DFT results

[mBEEF] Pd2Ta (Immm), (100) facet, 4.3 Å thick layer (remark: doubtful: it includes the strain energy of another functional's geometry): surface formation energy = 2.19 J/m2
[HSE06] MoTa (I4/mmm), (110) facet, 11.2 Å thick layer (remark: doubtful: it includes the strain energy of another functional's geometry): surface formation energy = 3.56 J/m2